Computed values

ZrCuSi [I4/mmm] by r2SCAN (remark: metallic, and in good metals electrons carry most of the heat) -> bulk over shear modulus 1.53, longitudinal sound speed 6.60 km/s, transverse sound speed 3.90 km/s, mean sound speed 4.32 km/s, Debye temperature 515 K, minimum lattice thermal conductivity 1.3 W/(m K)
ZnGa [Cmcm] by r2SCAN (remark: metallic, and in good metals electrons carry most of the heat) -> bulk over shear modulus 2.84, longitudinal sound speed 3.93 km/s, transverse sound speed 1.92 km/s, mean sound speed 2.16 km/s, Debye temperature 255 K, minimum lattice thermal conductivity 0.68 W/(m K)
Y5AuGa4 [P4/mmm] by r2SCAN (remark: metallic, and in good metals electrons carry most of the heat) -> bulk over shear modulus 2.11, longitudinal sound speed 4.24 km/s, transverse sound speed 2.28 km/s, mean sound speed 2.55 km/s, Debye temperature 268 K, minimum lattice thermal conductivity 0.61 W/(m K)
FePd4Pt4 [I4/mmm] by r2SCAN (remark: metallic, and in good metals electrons carry most of the heat) -> bulk over shear modulus 2.83, longitudinal sound speed 4.53 km/s, transverse sound speed 2.22 km/s, mean sound speed 2.49 km/s, Debye temperature 302 K, minimum lattice thermal conductivity 0.83 W/(m K)